Simulation summary

Calculations on the point defect Sc_Zn in ZnInGaO4 (indium gallium zinc oxide) [R3m, no. 160] (ordered model, q = +1, n_def = 1×10²⁰ cm⁻³, T = 300 K, BTE-RTA without phonon-carrier scattering) with r2SCAN + T-matrix and Boltzmann transport (remark: this method missed its lab check on dopants that give free carriers; the defect's scattering is probably a little low; the real, disordered material conducts heat much less well) yield a phonon mean free path (MFP) at which cumulative κ reaches 50% of the total of 170 nm.